Calculated properties

| Crystal | Symmetry | System | Theory | Result |
|---|---|---|---|---|
| Zr-Rh-Ni compound Zr2RhNi6 | C2/m | (0 0 1) slab, film thickness 12.0 Å | r²SCAN | work function 4.8 eV |
| MgScS2 | R-3m | (11-20) surface, 9.0 Å film | HSE | work function 2.9 eV |
| Pd-Au-Sn compound Pd8AuSn2 | Immm | (0 0 1) slab, film thickness 6.0 Å | rev-vdW-DF2 | work function 5.1 eV |
| Ga4Se3S | C2/m | ultrathin sheet, 3-layer-thick film | HISS+SOC | calculated smallest direct gap 2.571 eV |